Simulation summary

With r2SCAN on r2SCAN+rVV10 geometries, we obtain for a surface O atom (bonded to Si, and to B of the adsorbate; 0.3 Å below the adsorbate-free surface's top heavy atom) beside the adsorbed product of the step O-BCl2* + H2O → O-BCl(OH)* + HCl (earlier: BCl3 binds at O-H and loses Cl as HCl) on α-cristobalite SiO2(101) with 4.9 single silanols per nm² (coverage 0.61 per nm²) (remark: the product may have lower forms) a Bader charge of O (ground state) of -1.62 e and a Bader charge of O (with the core hole, counting its charge) of -0.91 e. Calculations on the 13 O atoms (those within 4 Å of the defect) at interstitial H (charge -1; as H on metal; nearest metals Ga at 1.6 Å, Ga at 2.9 Å, Ga at 3.1 Å, In at 3.2 Å and In at 3.2 Å) in non-crystalline In–Ga–Zn oxide with [In]:[Ga]:[Zn] = 1:4:1 with r²SCAN (remark: not checked against measurements; a learned potential made the glass; usually not the lowest form at this charge; includes a lasting rearrangement of the glass; without the cell's charged background, about 0.2 eV higher per unit of positive charge) yield a mean initial-state O 1s binding-energy shift (relative to the same atoms without the defect) of -0.14 eV. Calculations on a free pair of neutral potassium and titanium atoms (lowest state found, referenced to the free atoms) with scalar-relativistic r2SCAN (remark: not checked against measurements; r2SCAN's free Ti atom has a configuration that isn't the lowest in CCSD(T)) yield an interaction energy (0.8 Å apart) of 195.3 eV, an interaction energy (0.9 Å apart) of 123.0 eV, an interaction energy (1 Å apart) of 82.84 eV, an interaction energy (1.1 Å apart) of 56.97 eV, an interaction energy (1.2 Å apart) of 38.87 eV and an interaction energy (1.3 Å apart) of 26.65 eV. Calculations on an O atom (bonded to 3 Al at 1.81 to 1.88 Å; 0.6 Å into the amorphous Al2O3 from the interface) in a stack of amorphous Al₂O₃ on an amorphous InGaZnO₄ substrate with HSE06 (remark: one small model of the interface) yield an intrinsic-atomic-orbital (IAO) charge of O (ground state) of -0.89 e. Calculations on gaseous CoCp(CO)(N2) (name: carbonyl(cyclopentadienyl)(dinitrogen)cobalt) with ωB97M-V//ωB97X-D3(BJ) (remark: a ground state's spin is unsure; spin-contaminated; the ion is at best metastable) yield a change in the anion's energy on relaxing from the neutral's geometry of -0.46 eV. With ωB97M-V//ωB97X-D3(BJ), we obtain for gaseous CoO(CO)3 a ground-state spin multiplicity of 4. With PBEsol + Boltzmann transport, we obtain for CrB-type NiB (remark: the same calculation in r2SCAN missed its lab check) an electron mean free path at 295 K, as ρλ over the phonon-limited resistivity (along a) of 11.9 nm, an electron mean free path at 295 K, as ρλ over the phonon-limited resistivity (along b) of 11.2 nm, an electron mean free path at 295 K, as ρλ over the phonon-limited resistivity (along c) of 10.3 nm, a current-weighted electron mean free path at 295 K (along a) of 12.9 nm, a current-weighted electron mean free path at 295 K (along b) of 11.8 nm and a current-weighted electron mean free path at 295 K (along c) of 11.5 nm. With PBEsol on r2SCAN geometries, we obtain for 1/2[1-10](111) slip in cubic Cu₃Au in #221 (d = 2.16 Å between the atomic planes on either side of the cut) (remark: not checked against measurements) a unstable stacking fault energy (relaxed only along the normal) of 555 mJ/m² and a fault energy after the whole slip (relaxed only along the normal) of 138 mJ/m². With r2SCAN-D4//ωB97X-D3(BJ), we obtain for the gas-phase dissociative electron attachment e⁻ + AsH(NHMe)2 → As(NHMe)2⁻ + H (remark: not checked against measurements) a thermochemical threshold energy at 0 K of 2.11 eV. With ωB97X-D3(BJ), we obtain for gaseous RuOBr4 (name: tetrabromooxoruthenium) a zero-point energy of 0.211 eV, a lowest harmonic wavenumber of 42 cm-1 and a highest harmonic wavenumber of 1139 cm-1. Calculations on gaseous AlMeF2 (name: difluoro(methyl)aluminium) with CCSD(T)//ωB97X-D3(BJ) (remark: not checked against measurements) yield an adiabatic electron affinity of 0.40 eV and an anion vertical detachment energy of 1.35 eV. With transition-state theory on r2SCAN+rVV10, we obtain for one Ne atom in hydrogenated amorphous silicon, with 10% H (modelled as H12Si108) (at one cell's bottleneck, in a ring of 9 Si atoms, centred 2.25 Å from the nearest atom of the undisturbed glass, closest contact Ne to Si 2.47 Å) (remark: not checked against measurements; a learned potential made the glass; uncertain by an order of magnitude or more; a real film may be far more permeable) a log10 of the permeability in mol/(m s Pa) (that cell's, dilute gas, 25 °C) of -58.6, a log10 of the permeability in mol/(m s Pa) (that cell's, dilute gas, 200 °C) of -42.0 and a log10 of the permeability in mol/(m s Pa) (that cell's, dilute gas, 400 °C) of -33.6.